{"compound": "monoclinic Pb4SSe2Te", "space_group": "C2/m", "system": "+2% uniaxial strain along [010], other dimensions held", "method": "GGA-PBEsol", "⟨dNN⟩ [Å]": 3.046, "d_min(Se–first shell) [Å]": 3.062, "first-shell Se bond distance (max.) [Å]": 3.097}
{"compound": "monoclinic PdNiGe2", "space_group": "P21/c", "system": "+3% biaxial strain in the (001) plane, other dimensions held", "method": "GGA-PBE", "⟨dNN⟩ [Å]": 2.470, "d_min(Ni–first shell) [Å]": 2.435, "first-shell Ni bond distance (max.) [Å]": 3.029}